DFT results

When a boron atom occupying a carbon lattice site (site 1 of 7) in 21R-SiC [R3m, #160] (4.76% B) is calculated with PBEsol (remark: doubtful), the net μ$_{spin}$ per cell is 0.183 μ_B and the largest local magnetic moment (spin contribution) is 0.031 μ_B.